DFT results

r2SCAN run on TiW₃ (C2/m, no. 12), -1% strain applied along the [010] axis finished: distance from W to its farthest first-shell neighbor = 3.201 angstrom, average strain perpendicular to the loading direction = 0.345 %